Calculated properties

Crystal & System & Method & Remark & Nuclear quadrupole interaction constant C_Q(¹¹⁵In) [MHz] \\
\hline
amorphous InGaZnO4 & In atom (bonded to 6 O; 3.65 Å from the defect) at an O vacancy holding two H (charge 0; as two H on metals; the missing O was bonded to 3 In and 1 Zn; nearest metals In at 2.1 Å, In at 2.3 Å, Zn at 2.3 Å, In at 2.4 Å and Zn at 2.9 Å) & HSE06 on r²SCAN geometries & such values missed their lab check, which had only other elements; a learned potential made the glass; includes a lasting rearrangement of the glass & -348 \\